Computed values

With RPBE//rev-vdW-DF2, we obtain for the reaction Ru(EtCp)(dmpd)* → Ru(dmpd)* + (EtCp)* on Ru(0001) precovered with 0.6 dmpd per nm² (1.59 nm² cell, dmpd: 2,4-dimethylpentadienyl) (remark: DFT didn't follow the whole path; the saddle is mainly another motion than the bond's breaking; the reactant is unbound in this method, so this means little) an Ea from the adsorbed reactant of 1.48 eV.
With rev-vdW-DF2, we obtain for the reaction MoCl4* → MoCl3* + Cl* on Mo(110) precovered with 8.0 Cl per nm² (1.12 nm² cell) (remark: this method missed its lab check on clean surfaces' barriers; the layer rearranges into a higher form than its reference, and a lower one may exist; an adsorbed state may be short-lived; the barrier may be far too high, as the path may not begin at the reactant's lowest pose) an Ea from the adsorbed reactant of 0.47 eV.